Simulation summary

formula  case  method  remark  result
the gas-phase protolysis Rh(cod)Cp + HBr → Rh(cod)Br + CpH  cod: 1,5-cyclooctadiene  PBE0-D3(BJ)//ωB97X-D3(BJ)  the same calculation in ωB97M-V missed its lab check on transition metals' reaction enthalpies  reaction enthalpy ΔHr (298 K) 55.9 kJ mol⁻¹
Ir(C2H4)(acac) + HI → IrH(C2H4)(acac)I (gas phase, oxidative addition)  acac: acetylacetonate  r²SCAN-D4//ωB97X-D3(BJ)  the same calculation in ωB97M-V missed its lab check on transition metals' reaction enthalpies  reaction enthalpy ΔHr (298 K) -238.8 kJ mol⁻¹
Al(CH2)(CH3)2 + OH abstraction channel of the gas-phase O + Al(CH3)3 reaction  -  ωB97M-V//ωB97X-D3(BJ)  -  reaction enthalpy ΔHr (298 K) -19.1 kJ mol⁻¹; ΔG of reaction at 100 °C and 1 bar -31.1 kJ mol⁻¹; ΔG of reaction at 200 °C and 1 bar -34.9 kJ mol⁻¹; ΔG of reaction at 300 °C and 1 bar -38.9 kJ mol⁻¹; ΔG of reaction at 400 °C and 1 bar -42.9 kJ mol⁻¹
Pt(CH2)(CH3)(CO)2 + HCl abstraction channel of the gas-phase Cl + Pt(CH3)2(CO)2 reaction  -  PBE0-D3(BJ)//ωB97X-D3(BJ)  the same calculation in ωB97M-V missed its lab check on transition metals' reaction enthalpies  reaction enthalpy ΔHr (298 K) -28.5 kJ mol⁻¹
homogeneous gas reaction MoOF4 + N2H4 → Mo(NH2NH)(OH)F4 (addition route)  -  PW6B95-D3(BJ)//ωB97X-D3(BJ)  not checked against measurements  reaction enthalpy ΔHr (298 K) -17.5 kJ mol⁻¹
gas-phase conversion of Sn(CH3)3I to Sn(CH3)2I2 via protonolysis by HI with release of CH4  -  PW6B95-D3(BJ)//ωB97X-D3(BJ)  -  reaction enthalpy ΔHr (298 K) -136.4 kJ mol⁻¹
gas-phase oxidative-addition pathway from IrCl3 + SiH2Cl2 to IrH(SiHCl2)Cl3  -  r²SCAN-D4//ωB97X-D3(BJ)  the same calculation in ωB97M-V missed its lab check on transition metals' reaction enthalpies; a species has a lower, rearranged form; strong spin-orbit coupling is left out; a species is a high-lying triplet, not what would really form  reaction enthalpy ΔHr (298 K) -128.1 kJ mol⁻¹
gas-phase protolysis Sc(Me-amd)Cp2 + HCl → ScCp2Cl + HMe-amd  HMe-amd: N,N'-dimethylacetamidine, Me-amd: N,N'-dimethylacetamidinate  ωB97M-V//ωB97X-D3(BJ)  this method missed its lab check on transition metals' reaction enthalpies  reaction enthalpy ΔHr (298 K) -17.1 kJ mol⁻¹; ΔG of reaction at 100 °C and 1 bar -33.9 kJ mol⁻¹; ΔG of reaction at 200 °C and 1 bar -39.3 kJ mol⁻¹; ΔG of reaction at 300 °C and 1 bar -44.8 kJ mol⁻¹; ΔG of reaction at 400 °C and 1 bar -50.2 kJ mol⁻¹
vapor-phase protonolysis of V(N(CH3)2)4 with N2H4, yielding V(N(CH3)2)3(NH2NH) + HN(CH3)2  -  PBE0-D3(BJ)//ωB97X-D3(BJ)  the same calculation in ωB97M-V missed its lab check on transition metals' reaction enthalpies  reaction enthalpy ΔHr (298 K) 4.9 kJ mol⁻¹
ligand redistribution Sc(C2H5)Br2(g) + Zn(C2H5)2(g) → Sc(C2H5)2Br(g) + Zn(C2H5)Br(g)  -  PBE0-D3(BJ)//ωB97X-D3(BJ)  not checked against measurements  reaction enthalpy ΔHr (298 K) 47.5 kJ mol⁻¹
ligand redistribution Ni(C2H5)Cl(g) + Zn(C2H5)2(g) → Ni(C2H5)2(g) + Zn(C2H5)Cl(g)  -  ωB97M-V//ωB97X-D3(BJ)  not checked against measurements  reaction enthalpy ΔHr (298 K) -37.2 kJ mol⁻¹; ΔG of reaction at 100 °C and 1 bar -26.6 kJ mol⁻¹; ΔG of reaction at 200 °C and 1 bar -24.3 kJ mol⁻¹; ΔG of reaction at 300 °C and 1 bar -22.1 kJ mol⁻¹; ΔG of reaction at 400 °C and 1 bar -20.0 kJ mol⁻¹
gas-phase protolysis TiHCpCl2 + H2 → TiH2CpCl + HCl  -  r²SCAN-D4//ωB97X-D3(BJ)  the same calculation in ωB97M-V missed its lab check on transition metals' reaction enthalpies  reaction enthalpy ΔHr (298 K) 194.0 kJ mol⁻¹